[r²SCAN] SmMoO4Cl (C2/m, monoclinic): rigidity modulus = 21 GPa, E-modulus = 57 GPa
[r2SCAN+rVV10] Mg6GaGe2 (P-62m, hexagonal): rigidity modulus = 30 GPa, E-modulus = 76 GPa